{"formula": "Mg2SnGeO6", "sg": "R3", "xc": "PBEsol", "remark": "doubtful: it includes the strain energy of another functional's geometry", "energy of mixing from MgGeO3 and MgSnO3 in the R32 structure [meV/atom]": -1.052}